[DFT-r2SCAN] rhombohedral Bi2SSeTe [R3m], R3m ordered phase, 50% dissimilar pairs (remark: doubtful: it includes the strain energy of another functional's geometry): relative energy vs. the R3m ordering with 100% heteroatomic pairs = 0.426 meV/atom